| Crystal | System | Method | Remark | Result |
|---|---|---|---|---|
| substitutional Ti on Mo sites at the (103)[010] symmetric tilt grain boundary of C11b-MoSi2 | one solute atom per 0.99 nm² | GGA-PBEsol | not checked against measurements | segregation energy from a substitutional site in bulk MoSi2 (negative if bound) (most stable site) -0.45 eV |
| S on the Si site at the coincidence interface between tetragonal MoSi2(110) and Ta-terminated TaN(0001) in the WC structure | one solute atom per 0.71 nm², matched at 4:9 surface cells, rotated by 0.1°, TaN strained by 2.8% and 2.5% | GGA-PBEsol | not checked against measurements; an idealized interface, with no sites tried inside the TaN | segregation energy from a substitutional site in bulk MoSi2 (negative if bound) (most stable site) -0.89 eV |
| Co on Mo at the coincident-site interface of tetragonal MoSi2 (110) and β Si3N4 (0001) | substituting on the most open Mo site, one solute atom per 0.53 nm², matched at 3:1 surface cells, rotated by 29.9°, Si3N4 strained by 3.1% and 2.8% | r²SCAN | not checked against measurements; an idealized interface, with no sites tried inside the Si3N4 | segregation energy from a substitutional site in bulk MoSi2 (negative if bound) -2.73 eV |
| Sb_Si at the metastable coincidence interface of tetragonal MoSi2(110) with O-terminated α-quartz SiO2(0001) | one solute atom per 1.59 nm², matched at 9:7 surface cells, rotated by 19°, SiO2 strained by 4.4% and 4% | r²SCAN | not checked against measurements; an idealized interface, with no sites tried inside the SiO2; the partner has distorted; the clean interface may be only metastable; the host has moments that may be an artifact; the solute relaxes over 1 Å off that site | segregation energy from a substitutional site in bulk MoSi2 (negative if bound) (most stable site) -1.87 eV |